Computed values

formula; space group; case; method; E_vac − EF [eV]
CaAu2; Imma; (031) surface; PBEsol; 3.30